We ran DD-RSH-CAM on Be_{Al} in ordered Ga0.5Al0.5Sb in P-4m2 (an ordered alloy) and found that its nearest-neighbor Be-Sb distance (charge state -1) is 2.46 Å and its displacement of Be from the lattice site in charge state -1 is 0.01 Å.